Simulation summary

Calculations on a surface Ta atom (bonded to 10 Ta, and to N and 2 F of the adsorbate; 0.2 Å above the adsorbate-free surface's top heavy atom) beside reacted NF3 (split into N (on Ta) and 3 × F (on Ta)) on clean Ta(110) (θ = 0.81 nm⁻²) with RPBE ΔSCF on r2SCAN+rVV10 geometries (remark: its lab check passed, but had no case like this; other products may be lower) yield a core-level Ta 4f7/2 binding energy (from the Fermi level, calibrated to one measured line) of 22.68 eV and a core-level Ta 4f7/2 binding-energy shift (relative to the substrate's own line) of 1.12 eV.
Calculations on a surface Ta atom (bonded to 5 N, and to N of the adsorbate; 0.6 Å below the adsorbate-free surface's top heavy atom; one of 3 alike) beside reacted Sn(NMe2)4 (split into C6H18N3Sn (on Ta) and C2H6N (on Ta)) on clean c-TaN(100) with a distorted structure (θ = 0.65 nm⁻²) with PBEsol ΔSCF on r2SCAN+rVV10 geometries (remark: its lab check passed, but had no case like this; the thin slab distorts; the surface is metastable, as it has a lower form; the slab is probably too thin, so it may be 0.4 eV off; its calibration, in a metal, may not carry over; other products may be lower) yield a core-level Ta 4f7/2 binding energy (from the Fermi level, calibrated to one measured line) of 23.82 eV.